First-principles data

We ran HISS on Rh2CuAl (space group Fm-3m) and found that its V/N is 12.8 Å^3/atom.
We ran PET-OMAD-S (machine-learned potential) on Ga5InBAs7 (space group R3m, rhombohedral) and found that its E_form is -0.14 eV atom⁻¹.
We ran HSE06 on strontium peroxide (space group Cmcm, orthorhombic) ((001) biaxial strain, ε = +1%) and found that its calculated E_gap is 4.35 eV.
We ran PET-OMat-S (machine-learned potential) on Cu2NiSr (space group R3m, rhombohedral) and found that its V/N is 19.4 Å^3/atom.
We ran r2SCAN on Al3WHf2 (space group R-3m, rhombohedral) (uniaxially strained by +3% along [0001]) and found that its calculated E_gap is 0.00 eV.
When LuLiSi2O6 (space group R-3, rhombohedral) is calculated with OFR2, the harmonic average of the effective mass of holes over crystal directions is 1.692 m₀.
We ran SevenNet-0 (machine-learned potential) on MgCoGa (space group I4mm) (remark: doubtful: it relaxed to a cell whose proportions differ from the given one's by over 8%) and found that its E_form is -0.16 eV atom⁻¹.
We ran optB86b-vdW on AlAgY (space group P-6m2, hexagonal) and found that its E_form is -0.46 eV atom⁻¹.
When Ge3SeTe2 (space group Immm, orthorhombic) is calculated with HSE06, the calculated E_gap is 0.42 eV.
When Nb4B2SnTe (space group P-6m2) is calculated with r2SCAN (remark: without LO-TO splitting), the highest Γ-point phonon frequency is 619 cm⁻¹.
When ordered GeSe0.5S0.5 (space group Cm, monoclinic) is calculated with r2SCAN+rVV10, the mass density is 4.721 g/cc, the average nearest-neighbour interatomic distance is 2.450 Å, the unit cell dimension a is 6.376 Å, the cell length b is 11.04 Å, the unit cell dimension c is 7.957 Å and the lattice angle β of the conventional cell is 105.1 deg.
When Rb2SeSO5 (space group P1, triclinic) is calculated with r2SCAN+rVV10, the E_form is -1.54 eV atom⁻¹.
We ran PBEsol on SrCu2O2 (space group I41/amd) (-2% uniaxial strain along [001]) and found that its strain energy per atom is 2.633 meV/atom and its uniaxial stress σ (positive in tension) is -2.951 GPa.
We ran r2SCAN on GaSc2N3 (space group I4/mmm, tetragonal) (pressure: 9 GPa) and found that its κl,avg (300 K) is 7.639 W m⁻¹ K⁻¹, its κL perpendicular to c at room temperature is 9.926 W m⁻¹ K⁻¹, its lattice thermal conductivity κL along c at room temperature is 3.067 W m⁻¹ K⁻¹ and its average lattice thermal conductivity of the isotopically pure crystal at room temperature is 7.647 W m⁻¹ K⁻¹.
We ran RPA@r2SCAN on Al2SbAs (space group P-4m2) and found that its formation energy referenced to the F-43m phases of AlAs and AlSb is 28.48 meV/atom.
When SnGeSi4 (space group P3m1) is calculated with PBEsol, the C44 is 44.72 GPa, the Voigt-Reuss-Hill Poisson ratio ν_VRH is 0.231, the HV (empirical estimate) is 7.580 GPa, the isotropic aggregate VP is 6.213 km/s, the polycrystalline shear wave velocity is 3.675 km/s and the θD from elastic constants is 428.6 K.